Within r2SCAN, Ge-doped AlAs (F-43m, 3.4×10²⁰ cm⁻³, 1.56% of Al sites substituted) (neutral dopants in a periodic supercell, undoped r2SCAN lattice parameters, without SOC) (remark: not checked against measurements) is found to have a percentage contribution of germanium to the conduction band minimum (CBM) of 2.2 % and a conduction-band-edge spin splitting ΔEc (minority − majority) of 0.006 eV.
Within LAK on r2SCAN geometries, InAlP2 (P-4m2) with a substitutional Ge concentration of 3.4×10²⁰/cm³ (3.12% of Al lattice sites) (chemically ordered alloy, periodic neutral impurities, r2SCAN lattice of the undoped host, spin-orbit coupling neglected) (remark: not checked against measurements) is found to have a percentage contribution of germanium to the conduction band minimum (CBM) of 1.5 % and a conduction-band-edge spin splitting ΔEc (minority − majority) of 0.008 eV.
Within LAK on r2SCAN geometries, InAlP2 (P-4m2) with a substitutional Ge concentration of 6.8×10²⁰/cm³ (6.25% of Al lattice sites) (chemically ordered alloy, periodic neutral impurities, r2SCAN lattice of the undoped host, spin-orbit coupling neglected) (remark: not checked against measurements) is found to have a percentage contribution of germanium to the conduction band minimum (CBM) of 3.0 % and a conduction-band-edge spin splitting ΔEc (minority − majority) of 0.015 eV.